| Compound | Space group | System | Functional | Remark | Result |
|---|---|---|---|---|---|
| a Si dangling bond (backed by two Si and one O) near the interface of HfO2 on Si(001) | - | 0.6 Å into the Si from interface 2, the lower (001) face of Si against HfO2, total charge 0, reaction: Si• + H2O → Si-OH + H | HSE06 | one path at one site in one model; the released atom ends up bonded, not free; an end point may not be fully relaxed; more than one step, with one saddle converged; not checked against measurements | transition-state energy relative to the isolated neutral dangling bond and gas-phase H2O 0.71 eV |
| amorphous oxide of In and Ga in the atomic ratio 1:2 | - | O atom (neighbours Ga at 1.88 Å (which has 4 O), Ga at 1.90 Å (4 O), Ga at 1.91 Å (4 O); 2.08 Å from the defect) at an O vacancy (charge +2; the missing O was bonded to 3 Ga; nearest metals Ga at 2.0 Å, Ga at 2.1 Å, Ga at 2.2 Å, In at 3.2 Å and Ga at 3.7 Å), broadened by 1 eV, energy scale aligned to the experimental peak of ZnO | LAK with a full core hole on r²SCAN geometries | such values missed their lab check; a learned potential made the glass; includes a lasting rearrangement of the glass | X-ray absorption onset E_onset at the O K edge (0.25 Mb criterion) 532.98 eV; center of gravity of the O K-edge absorption from 528 to 548 eV 538.76 eV; X-ray absorption peak energy Ep (O K edge, 1st of 3 peaks) 534.3 eV; energy of the 2nd of 3 peaks in the O K-edge XANES 537.3 eV; position of the 3rd of 3 oxygen K-edge X-ray absorption peaks 546.4 eV |
| 4H-SiC | - | O–S complex (O_C–S_C), 4H polytype, charge 0, on the C site with 4 Si at 1.89 Å and the C site with 4 Si at 1.88 to 1.90 Å, atom: Si with 1 O at 1.67 Å, 2 C at 1.88 to 1.91 Å, 2 Si at 2.32 to 2.62 Å and 1 S at 2.58 Å, 1.7 Å from the defect | HSE06 ΔSCF on r²SCAN geometries | such values missed their lab check; the frozen core may make Si's shifts 10 to 20% too large | silicon 2p core-electron binding energy minus its value at the same site in the defect-free lattice -0.34 eV; Si 2p BE shift referenced to the mean over Si sites in the pristine host -0.36 eV |
| cubic Y2O3 | Ia-3 | F on O's site, net spin 1 μB at charge 0 and 0 μB at charge -1, in a metastable form at charge -1 | DD-r²SCAN + one-dimensional multiphonon theory with HSE06 coupling | a lower electronic state was found; such values missed their lab check badly, and real capture can be far faster | electron-capture cross section of the 0 charge state at room temperature, direct multiphonon process 2.4e-14 cm² |
| C_B-doped cubic BN (F-43m) at 1.56% B-site occupancy (1.3×10^21 cm^-3) | - | periodic impurity array (q = 0), undoped r2SCAN latt. params., site sym. 3m, w/o SOC | TASK on r²SCAN geometries | not checked against measurements; other states lie between the host-like edges | computed energy gap change due to doping, between the band edges of host character -0.055 eV |
| ZnInGaO4 | R3m | Sn on Ga's site, ordered model, charge +1, no free-carrier scattering, 1e20 defects/cm³ | r²SCAN + T-matrix and Boltzmann transport | this method missed its lab check on dopants that give free carriers; the real, disordered material conducts heat much less well | average phonon-defect scattering rate at 1.5 THz due to the mass difference only 0.32 ns⁻¹ |
| alpha-Al2O3 | R-3c, No. 167 | Ga–Ge complex (Ga_Al–Ge_Al), charge 0, spin 1/2, about C3 symmetry, nucleus: Al with 6 O at 1.84 to 1.99 Å, 3.47 Å from the atom with the most spin, mean of 3 alike | r²SCAN on HSE06 geometries | this charge is never the stable one | ²⁷Al CQ -3.18 MHz; Voronoi atomic spin population ρ 0.002 electrons |
| HfZrO4 | Pc, No. 7 | Ga–Ta complex (Ga_Hf–Ta_Hf), polar orthorhombic phase, Hf and Zr in alternate (001) planes, charge -1, spin 1/2, about C1 symmetry, nucleus: Zr with 7 O at 2.03 to 2.29 Å, 3.44 Å from the atom with the most spin | PBEsol on HSE06 geometries | - | Voronoi atomic spin population ρ 0.028 electrons |
| a free-standing (-111) film of 3 cation layers cut from monoclinic (P21/c) HfO2 | - | with 4 H2O taken up on each face per 44 Å² cell | r²SCAN+rVV10 | not checked against measurements | mean bond distance from surface O to its 3 nearest-neighbor cations 2.12 Å; average Bader charge of 3-fold coordinated surface O -1.32 e; mean bond distance from surface O to its 4 nearest-neighbor cations 2.18 Å; average Bader charge of 4-fold coordinated surface O -1.35 e; average M–OH bond length for surface OH coordinated to 1 cation 2.15 Å; avg. OH Bader charge (at the surface, bound to 1 cation) -0.69 e |
| F/Rh(111) with 4.0 F atoms nm⁻² adsorbed on the originally clean surface | - | reaction HF(g) → F(surface) + 1/2 H2(g), in-plane supercell area: 0.75 nm2 | RPBE//r²SCAN+rVV10 | r2SCAN+rVV10 missed its lab check; r2SCAN+rVV10's magnetism here may be an artefact | avg. reaction energy, zero to current coverage 0.48 eV |
| O interstitial near the amorphous HfO2/monolayer WSe2 interface | - | 0.2 Å into the monolayer WSe2 from interface 1, bonded to 1 Hf + 1 Se at charge 0, bonded to 3 Hf at charge -2, Fermi level at the VBM of monolayer WSe2, against O2 molecules | r²SCAN+rVV10 | one site in one model; the defect moves or rebonds away from this site; not converged with the cell's size; its depth differs with its charge; not checked against measurements | E_form(q = -2) -1.80 eV |
| TiN | Fm-3m, No. 225 | densely packed B-step with triangular microfacets on the Ti termination of the (111) surface, unreconstructed single-layer step, vicinal (221) surface, terrace width 8.6 Å, second most stable edge termination in PBEsol at mid-range chemical potentials, lowest-coordinated atom Ti (CN 2), deficit of 0.33 N atoms per period relative to bulk and terraces | PBEsol | the same calculation in r2SCAN+rVV10 missed its lab check; the unreconstructed terrace may be unstable against steps | step formation energy per period at chemical potentials midway between the elemental limits 830 meV; step line energy at the midpoint of the chemical potential range bounded by the pure elements 278.8 meV/Å; step formation energy per period in the Ti-rich limit (μ_Ti of pure Ti) 182 meV; step formation energy per period in the N-rich limit (μ_N of pure N) 1478 meV |
| extra Sb atom in PSG with P:Si = 1:8 | - | defect charge 0, ensemble average over cells | HSE06 on r²SCAN geometries | not checked against measurements; the glass is a bond-switching model; a lower path may be missing | migration barrier over 10 Å from the lowest-energy site 2.04 eV |
| zinc-blende CdTe | - | P interstitial defect (P_i), atoms exchanged with reservoirs of the pure elements | r²SCAN+rVV10 with HSE06 band edges | a lower state may be missing; not checked against measurements | formation energy for EF in the middle of the band gap 2.56 eV; most stable charge state with the Fermi level at midgap 1 e |
| clean RuAl(110) surface | - | ordered monolayer of the alkyne C6H10 (R-C≡CH → RCC* + ½ H2, R = butyl), 3.19 × 10¹⁴ molecules/cm², 2 per cell | rev-vdW-DF2 | this kind of calculation missed its lab check; r2SCAN+rVV10's magnetism here may be an artefact; such tilts were far too large | mean chain tilt from the substrate normal 77 ° |
| elementary step CH2CHC* + * → CHCHC* + H* on Mo5Si3(110) with Si termination | - | - | RPBE//rev-vdW-DF2 | not checked against measurements | reaction energy with each species adsorbed separately 0.28 eV |